Computed values

- W$_{3}$Ba$_{2}$Rb$_{2}$O$_{12}$ (C2, No. 5): HSE calculated band gap 5.9 eV
- ZnCo$_{3}$ (P6$_{3}$/mmc, No. 194): GGA-PBE net moment 1.2 μB per atom